Simulation summary

According to r2SCAN on r2SCAN+rVV10 geometries, a surface Hf atom (bonded to 4 O and 2 F, and to Cl of the adsorbate; 3.2 Å below the adsorbate-free surface's top heavy atom) beside intact adsorbed HfCl4 on a-HfO$_{2}$ with F coverage of 6.7 nm⁻² (adsorbed at a surface density of 0.84 × 10¹⁴ per cm²) (remark: one small patch, and a learned potential made the glass; the surface is metastable, as it has a lower form; a bond of the surface opens) has a Bader charge of Hf (ground state) of 2.68 e and a Bader charge of Hf (with the core hole, counting its charge) of 2.83 e.